MnFeSn in Pnma, -3.6% biaxial (001) strain at constant perpendicular cell length | MACE-MPA-0 (machine-learned potential) | elastic strain energy: 33.44 meV/atom | half-trace of the in-plane stress tensor (compression negative): -10.23 GPa
Pb<sub>2</sub>TaO<sub>4</sub> in I4/mmm, constrained to the Ba<sub>2</sub>TaO<sub>4</sub> lattice | hybrid DFT (HSE06) | theoretical energy gap: 0.0 eV
Cu<sub>2</sub>CoGaSe<sub>4</sub> in I-42m | DFT (r2SCAN) | electronic density of states near the Fermi level (within about 0.2 eV): 0.384 states/eV per atom | spin polarization around the Fermi energy: 47.43 % | maximum local spin moment: 2.083 μ_B
Zr2SiGeO8 in I-4m2 | PBEsol+U (remark: doubtful) | electron effective mass: 1.63 m0
V<sub>5</sub>Ge<sub>3</sub> in P6<sub>3</sub>/mcm, -1.5% biaxial strain parallel to (0001) | DFT (r2SCAN) (remark: doubtful) | magnetic moment: 0.3 μB per atom
MgAgZn<sub>2</sub>Te<sub>4</sub> in Ama2 | hybrid DFT (HSE06) | theoretical energy gap: 0.0 eV
Ba<sub>3</sub>MoO<sub>6</sub> in C2/m | DFT (r2SCAN) | optical transition energy (median): 7.617 eV
SnGeSi<sub>4</sub> in Cm | PET-OMAD-S (machine-learned potential) | ΔH<sub>f</sub>: 0.1 eV atom⁻¹